Simulation summary

We ran r2SCAN+rVV10 on Al1 Bi2 K3 (space group Ibam) and found that its calculated bandgap energy is 0.6 eV.
We ran HSE06 on Ag2 Be1 Se4 Sn1 (space group I-4) and found that its calculated bandgap energy is 1.4 eV.
We ran HSE06 on K4 O12 Pb1 U3 (space group Im-3m) and found that its calculated bandgap energy is 3.3 eV.
When Al1 La2 Pt4 Si3 (space group P-4m2) is calculated with r²SCAN, the calculated bandgap energy is 0.0 eV.
When Ce6NbO12 (space group R-3) is calculated with HSE06, the calculated bandgap energy is 0.0 eV.
We ran r2SCAN+rVV10 on K2TlBiCl6 (space group R3) and found that its calculated bandgap energy is 3.5 eV.
We ran HSE06 on Ce2 K3 Pb1 S6 (space group C2/m) and found that its calculated bandgap energy is 0.3 eV.
We ran HSE06 on Cd1 F1 K1 Se1 (space group P6$_3$mc) and found that its calculated bandgap energy is 2.6 eV.
We ran HSE06 on Br3 Cl3 I1 Nb3 Se1 (space group P3m1) and found that its calculated bandgap energy is 1.6 eV.
We ran r2SCAN+rVV10 on La1 Sb1 Se1 (space group Imm2) and found that its calculated bandgap energy is 0.0 eV.
We ran HSE06 on KSrAs (space group Pnma) and found that its calculated bandgap energy is 2.0 eV.
When Cs2 K1 Sb2 Sc1 (space group Ibam) is calculated with r2SCAN+rVV10, the calculated bandgap energy is 1.4 eV.
We ran HSE06 on InCrCl6 (space group C2) and found that its calculated bandgap energy is 4.2 eV.
When CaPd4Cu2 (space group I4/mmm) is calculated with r²SCAN, the calculated bandgap energy is 0.0 eV.
When Mg10Si3O14F4 (space group Pnnm) is calculated with HSE06, the calculated bandgap energy is 7.0 eV.
When I3 In2 K1 (space group I4/mmm) is calculated with r2SCAN+rVV10, the calculated bandgap energy is 1.7 eV.
We ran r²SCAN on Au2 Mg3 Zn1 (space group P4/mmm) and found that its calculated bandgap energy is 0.0 eV.
We ran r2SCAN+rVV10 on Au1 La6 S5 (space group C2/m) and found that its calculated bandgap energy is 0.0 eV.
We ran HSE06 on CuTcCl6 (space group C2/m) and found that its calculated bandgap energy is 1.8 eV.
When Hg2 I2 Sn1 (space group Cmmm) is calculated with HSE06, the calculated bandgap energy is 0.0 eV.
When C$_{28}$H$_{32}$NiP$_2$S$_2$ (space group P-1) is calculated with HSE06, the calculated bandgap energy is 3.3 eV.
When Co1 Fr2 O3 (space group Cmcm) is calculated with r2SCAN+U, the calculated bandgap energy is 1.8 eV.
We ran HSE06 on Cr5 Ga2 Ti1 (space group P-4m2) and found that its calculated bandgap energy is 0.0 eV.
We ran HSE06 on Gd6OsO12 (space group R-3) and found that its calculated bandgap energy is 1.4 eV.